MgNb₂O₆(110) grown on SrSi₆N₈(010) / r2SCAN+rVV10 with HSE06 band edges / valence band offset (film relative to the substrate) -1.86 eV / conduction band offset (film relative to the substrate) -1.12 eV
a-Ba₀.₅Ta₀.₅O₁.₂₇N₀.₃₂/4H-SiC / r2SCAN with hybrid band edges (remark: a learned potential made the glass) / valence-band offset ΔE_v (barrier for holes) 1.412 eV
Pd3P on AlN(0001) / r2SCAN with HSE06 band edges (remark: this method failed its lab check) / Schottky barrier height for electrons 2.75 eV / Schottky barrier height for holes 2.86 eV
NbIr(101)/rhombohedral Al₂O₃(0001) interface / r2SCAN+rVV10 / minimum interfacial distance 2.22 Å / dipole potential step across the interface 0.75 eV